Computed values

Ba2Zn4Ge3Bi [P-4m2]
functional: r²SCAN
Zn–Ge nearest-neighbor distance: 2.50 angstrom
Zn–Bi nearest-neighbor distance: 2.79 angstrom
Ba–Zn nearest-neighbor distance: 3.43 angstrom

Re2NS2Cl11 [C2/c]
functional: r2SCAN+rVV10
N–S nearest-neighbor distance: 1.54 angstrom
S–Cl nearest-neighbor distance: 2.01 angstrom
Re–Cl nearest-neighbor distance: 2.29 angstrom

Sn3PdY [I4mm]
functional: r²SCAN
Pd–Sn nearest-neighbor distance: 2.55 angstrom
Y–Sn nearest-neighbor distance: 3.39 angstrom

AgS2O6F2 [P-1]
functional: r2SCAN+rVV10
S–O nearest-neighbor distance: 1.43 angstrom
S–F nearest-neighbor distance: 1.56 angstrom
Ag–O nearest-neighbor distance: 2.16 angstrom

ScCuOSe [P4/nmm]
functional: r²SCAN
Sc–O nearest-neighbor distance: 2.09 angstrom
Cu–Se nearest-neighbor distance: 2.50 angstrom

Gd2MgGeO6 [R-3]
functional: r²SCAN
Ge–O nearest-neighbor distance: 1.89 angstrom
Mg–O nearest-neighbor distance: 2.03 angstrom
Gd–O nearest-neighbor distance: 2.28 angstrom

Al5CuTe8 [P-42m]
functional: r2SCAN+rVV10
Cu–Te nearest-neighbor distance: 2.58 angstrom
Al–Te nearest-neighbor distance: 2.60 angstrom

ErPd2Ge [Pnma]
functional: r²SCAN
Pd–Ge nearest-neighbor distance: 2.50 angstrom
Er–Ge nearest-neighbor distance: 2.97 angstrom